Computed values

When Cs<sub>2</sub>AuInBr<sub>6</sub> (space group Fm-3m) is calculated with PBE, the calculated E<sub>gap</sub> is 0.0 eV. We ran HSE06@PBE on CsInSe3 (space group P21/c) (on the lattice of CsInTe3) and found that its calculated E<sub>gap</sub> is 2.4 eV. We ran revTPSS on Pt<sub>2</sub>GeSi (space group P2<sub>1</sub>/m) and found that its calculated E<sub>gap</sub> is 0.0 eV. When Sn<sub>2</sub>CSiO<sub>8</sub> (space group C2) is calculated with HSE06@PBE, the calculated E<sub>gap</sub> is 4.2 eV. When Li<sub>2</sub>SbNbO<sub>6</sub> (space group R-3) (-2% strain applied along the [11-20] axis) is calculated with HSE06@PBE, the calculated E<sub>gap</sub> is 4.8 eV. We ran LDA on SnPtS<sub>4</sub> (space group P-3m1) (+2% equibiaxial strain in (0001)) and found that its calculated E<sub>gap</sub> is 0.2 eV. When strontium iodide (space group Pnma) (-0.75% strain applied along the [100] axis) is calculated with HSE06@PBE, the calculated E<sub>gap</sub> is 4.7 eV. When silicon carbide (space group P6<sub>3</sub>/mmc) is calculated with PBEsol0, the calculated E<sub>gap</sub> is 2.2 eV. As measured, SiC (6H, P63mc) has a band gap of 3.03 eV. We ran GW (G0W0@LDA) on HfZrO4 (space group P-4m2) and found that its calculated E<sub>gap</sub> is 6.1 eV. When MgPbN<sub>2</sub> (space group P3m1) (12 GPa) is calculated with PBE+D3(BJ), the calculated E<sub>gap</sub> is 0.0 eV. When wurtzite MgS (space group P63mc) is calculated with HSE06, the calculated E<sub>gap</sub> is 4.6 eV. When BaSrTi2O6 (space group Fm-3m) (at 20 GPa) is calculated with HSE03, the calculated E<sub>gap</sub> is 3.2 eV. As measured, Ba0.5Sr0.5TiO3 (alloy, Pm-3m) has an optical gap of 3.96 eV (film). When a freestanding sheet of WMoS<sub>4</sub> (+0.75% in-plane uniaxial strain perpendicular to the shortest lattice vector) is calculated with GFN1-xTB (tight binding), the calculated E<sub>gap</sub> is 1.6 eV. We ran BLYP on a freestanding sheet of VMoTe<sub>4</sub> and found that its calculated E<sub>gap</sub> is 0.0 eV. We ran HSEsol on wurtzite SiGe (space group P6<sub>3</sub>mc) and found that its calculated E<sub>gap</sub> is 1.0 eV. In experiments on Si0.5Ge0.5 (alloy, amorphous), the optical gap is 1.43 eV (film, hydrogenated a-Si,Ge:H, about 50 at.% Ge, magnetron sputtered, Tauc plot). When ReO3-type tungsten trioxide (-1% equibiaxial strain in (001)) is calculated with PBEsol, the calculated E<sub>gap</sub> is 0.5 eV. Measurements on WO3 (P21/c) find a band gap of 2.8 eV (n-type).